DFT results

Crystal, Space group, Theory, Remark, Mixing energy relative to Ni2TeSe3 and Ni2SSe3 in the C2/m structure [meV atom⁻¹]
Ni4TeSSe6, Cm, MS0, doubtful: it includes the strain energy of another functional's geometry, 4.494